At the LDA level, a neutral Sc vacancy (next to 1 Al, 7 Mg and 6 Sc) in Mg5Sc6Al (Cmmm) (36-atom cell, from the pure elements) (remark: doubtful: it includes the strain energy of another functional's geometry) shows a defect formation energy of 1.42 eV. At the GGA-PBEsol level, a neutral Sn vacancy (next to 1 Ge and 3 Sn) in Sn2GeSi (P63mc) (32-atom cell, from the pure elements) shows a defect formation energy of 0.40 eV. At the rVV10 level, a neutral Se vacancy (site 8 of 8) in Hf2ZrTiSe8 (P3m1) (36-atom cell, from the pure elements) shows a defect formation energy of 2.99 eV. According to r²SCAN+SOC, the point defect Vac(Y)⁰ in hexagonal Y₂CuGeBi (#194) (30-atom cell, from the pure elements) has a defect formation energy of 4.01 eV. According to GGA-PBEsol, the point defect Vac(Se)⁰ (site 2 of 2) in orthorhombic Zn₂SSe (#26) (32-atom cell, from the pure elements) has a defect formation energy of 3.20 eV. At the PBEsol+D3(BJ) level, the point defect Vac(In)⁰ (site 6 of 6) in monoclinic In₂AsSb (#6) (24-atom cell, from the pure elements) (remark: doubtful: it includes the strain energy of another functional's geometry) shows a defect formation energy of 2.95 eV. According to HSE06, the point defect Vac(Y)⁰ in monoclinic Y₂GaSnGe (#11) (30-atom cell, from the pure elements) (remark: doubtful: it includes the strain energy of another functional's geometry) has a defect formation energy of 3.91 eV. At the PET-OMAD-S (machine-learned potential) level, the point defect Vac(Te)⁰ (site 6 of 7) in monoclinic Ge₂Sb₄SeTe₇ (#6) (28-atom cell, from the pure elements) (remark: doubtful: it includes the strain energy of another functional's geometry) shows a defect formation energy of 1.69 eV. At the r²SCAN level, the point defect Vac(Sc)⁰ (14-fold site) in tetragonal Sc₄CSb₂ (#139) (35-atom cell, from the pure elements) shows a defect formation energy of 1.80 eV. At the HSE06 level, the point defect Vac(Sr)⁰ in tetragonal SrMg₂Y (#123) (32-atom cell, from the pure elements) (remark: doubtful: it includes the strain energy of another functional's geometry) shows a defect formation energy of 1.76 eV. At the GGA-PBEsol level, the point defect Oᵢ⁰ in orthorhombic BaZnO₂ (#63) (32-atom cell, from the pure elements) shows a defect formation energy of 0.43 eV. At the r²SCAN level, the point defect Va(O)⁰ (site 4 of 4) in tetragonal Ba₂V₅O₉ (#123) (32-atom cell, from the pure elements) (remark: doubtful) shows a defect formation energy of 5.30 eV. According to r²SCAN+SOC, the point defect Ru(Te)⁰ (3-fold site) in rhombohedral Ru₃Te₈ (#148) (33-atom cell, Ru-rich) (remark: doubtful: it includes the strain energy of another functional's geometry) has a defect formation energy of 2.82 eV. According to LDA, the point defect Bᵢ⁰ in tetragonal MoSi (#129) (32-atom cell, Mo-rich) (remark: doubtful: it includes the strain energy of another functional's geometry) has a defect formation energy of 0.85 eV. At the GGA-PBEsol level, the point defect Vac(Ta)⁰ (next to 12 Fe, 1 Ga and 3 Nb) in trigonal Ta₂NbFe₈Ga (#156) (36-atom cell, from the pure elements) (remark: doubtful) shows a defect formation energy of 3.59 eV. At the r²SCAN level, a neutral Hf vacancy (8-fold site) in Hf5Si4 (P-31m) (54-atom cell, Si-rich) shows a defect formation energy of 1.50 eV. At the HSE06 level, the point defect W(Nb)⁰ (site 2 of 4) in triclinic Nb₄W₃ (#1) (35-atom cell, W-rich) (remark: doubtful: it includes the strain energy of another functional's geometry) shows a defect formation energy of -0.10 eV. At the LDA level, a neutral Ca vacancy (next to 3 Al and 4 Si) in Ca4Al3Si (Pmm2) (32-atom cell, from the pure elements) (remark: doubtful: it includes the strain energy of another functional's geometry) shows a defect formation energy of 2.88 eV. According to GGA-PBEsol, the point defect Vac(Rh)⁰ in tetragonal SrRhGa₃ (#107) (25-atom cell, from the pure elements) has a defect formation energy of 1.58 eV. At the GGA-PBEsol level, the point defect Zn(Cd)⁰ (site 1 of 3) in tetragonal Cd₆ZnS₇ (#119) (28-atom cell, from the pure elements) shows a defect formation energy of -0.28 eV. At the HSE06 level, the point defect Va(Sb)⁰ (site 1 of 2) in monoclinic VSb₂Se₄ (#12) (28-atom cell, from the pure elements) (remark: doubtful: it includes the strain energy of another functional's geometry) shows a defect formation energy of 1.36 eV. At the MACE-MPA-0 (machine-learned potential) level, the point defect Mg(Sb)⁰ in orthorhombic Mg₂Pt₅Sb (#55) (32-atom cell, from the pure elements) shows a defect formation energy of -0.89 eV. According to r²SCAN, the point defect Vac(Br)⁰ in monoclinic Sb₄O₅Br₂ (#14) (44-atom cell, from the pure elements) has a defect formation energy of 2.71 eV. At the GGA-PBEsol level, a neutral Al vacancy (10-fold site) in EuFe4Al8 (I4/mmm) (26-atom cell, from the pure elements) shows a defect formation energy of 2.71 eV.